Calculated properties

Compound & Space group & Case & Functional & Result \\
\hline
cubic rhodium aluminide & Pm-3m & Os on the Rh site (Os$_\text{Rh}$) & r2SCAN & Bader charge of Os -3.04 e; magnetic moment of Os 0 μB; relaxation volume 0.2 Å³; shortest Os-Al distance 2.57 Å; shortest Os-Rh distance 3.00 Å \\
cubic ruthenium monosilicide & Pm-3m & vacancy-assisted Os migration, starting from Os_Si + V_Si, lowest-energy pair with Os moved to the Ru site & r2SCAN & Bader charge of Os (in the lowest state) -1.03 e; magnetic moment of Os (in the lowest state) 0 μB; relaxation volume (in the lowest state) -2.2 Å³; shortest Os-Si distance (in the lowest state) 2.48 Å; shortest Os-Ru distance (in the lowest state) 2.53 Å \\
tetragonal Ta$_4$N$_3$ & I4/mmm & Os on the Ta site (Os$_\text{Ta}$), vacancy-ordered rock-salt structure, lowest-energy inequivalent site & r2SCAN & Bader charge of Os 0.18 e; magnetic moment of Os 0 μB; relaxation volume -2.3 Å³; shortest Os-N distance 2.11 Å \\